BaHg2Se7Si2 (space group Pc, No. 7) by DFT-PBEsol → shortest Hg–X distance (X in the first shell) 2.506 angstrom, distance from Hg to its farthest first-shell neighbor 2.660 angstrom
CdHg5S6 (space group Pm, No. 6) by DFT-PBE → shortest Hg–X distance (X in the first shell) 2.591 angstrom, distance from Hg to its farthest first-shell neighbor 2.597 angstrom
Cd3HgS3Se (space group Pm) by DFT-PBEsol → shortest Hg–X distance (X in the first shell) 2.536 angstrom, distance from Hg to its farthest first-shell neighbor 2.631 angstrom
HgSe6Zn5 (space group Pm, No. 6) by DFT (r2SCAN) → shortest Hg–X distance (X in the first shell) 2.628 angstrom, distance from Hg to its farthest first-shell neighbor 2.635 angstrom
BeCd2HgTe4 (space group Pm) by DFT-PBE → shortest Hg–X distance (X in the first shell) 2.849 angstrom, distance from Hg to its farthest first-shell neighbor 2.872 angstrom